Calculated properties

Crystal & System & Functional & Remark & Result \\
\hline
OH-terminated amorphous SiO$_2$ (4.1 OH nm⁻²) & C atom (in C7H20NSi, which has no bond to the surface; bonded to 2 H, N and C; one of 2 alike) of reacted SiMe3(NEt2) (turned into C7H20NSi (with H from the slab, with no bond to the surface)), adsorbed at a surface density of 0.69 × 10¹⁴ per cm² & PBEsol ΔSCF on r2SCAN+rVV10 geometries & its lab check passed, but had no case like this; one small patch, and a learned potential made the glass; the surface is metastable, as it has a lower form; other products may be lower & core-level C 1s binding energy (from the vacuum level of the adsorbate-free surface, calibrated to one measured line) 292.03 eV \\
adsorbate-free Ru(0001) & C atom (in C13H17HfO; bonded to 3 H and O) of reacted Hf(MeCp)2Me(OMe) (split into C13H17HfO (on Ru) and CH3 (on Ru)), adsorbed at a surface density of 0.63 × 10¹⁴ per cm² & RPBE ΔSCF on r2SCAN+rVV10 geometries & its lab check passed, but had no case like this; other products may be lower & core-level C 1s binding energy (from the Fermi level, calibrated to one measured line) 286.12 eV \\
hydroxylated ($\bar{1}$11) surface of monoclinic HfO$_2$ with 2.3 terminal and 2.3 bridging OH groups per nm² & C atom (in C2H7HfNO; bonded to 3 H and N; one of 2 alike) of the adsorbed product of the step (O)2Hf(NMe2)2* + H2O → (O)2Hf(NMe2)(OH)* + HNMe2 (earlier: Hf(NMe2)4 binds at O-H and loses NMe2 as HNMe2, then the grafted group loses NMe2 as HNMe2 to another O-H), adsorbed at a surface density of 0.76 × 10¹⁴ per cm² & HSE06 ΔSCF on r2SCAN+rVV10 geometries & its lab check passed, but had no case like this; the product may have lower forms & core-level C 1s binding energy (from the vacuum level of the adsorbate-free surface, calibrated to one measured line) 290.55 eV \\
Mo(110) with half a monolayer of O adsorbed at three-fold hollows in a (2×1) pattern & C atom (bonded to H and 2 C; one of 2 alike) of intact adsorbed thiophene, adsorbed at a surface density of 0.89 × 10¹⁴ per cm² & RPBE ΔSCF on r2SCAN+rVV10 geometries & its lab check passed, but had no case like this & core-level C 1s binding energy (from the Fermi level, calibrated to one measured line) 284.43 eV \\
Si(111), with one Cl on each top Si atom & C atom (in C2H6Al; bonded to 3 H and Al; one of 2 alike) of reacted AlMe3 (split into C2H6AlCl (with Cl from the slab, with no bond to the surface) and CH3 (on Si)), coverage 0.87 per nm² & HSE06 ΔSCF on r2SCAN+rVV10 geometries & its lab check passed, but had no case like this; other products may be lower & core-level C 1s binding energy (from the vacuum level of the adsorbate-free surface, calibrated to one measured line) 288.74 eV \\